r2SCAN meta-GGA predicts that Sn₁₂Au₄Ba (#204) has a nearest neighbours (Au–Sn) of 2.76 Å and a nearest neighbours (Ba–Sn) of 3.71 Å.

r2SCAN+U predicts that K₂CoSe₂O₆ (#12) has a nearest neighbours (Se–O) of 1.70 Å, a nearest neighbours (Co–O) of 2.13 Å and a nearest neighbours (K–O) of 2.75 Å.